{"formula": "In3Ga2Al2Sb7", "sg": "Cm", "case": "neutral In vacancy (site 2 of 3), 42-atom cell", "xc": "DFT (PBEsol)", "remark": "doubtful: the moment doesn't fit the electron count, so bands are partly filled on this k-mesh", "net spin moment of the cell [μB]": 0.711, "largest spin moment on one atom [μB]": 0.073}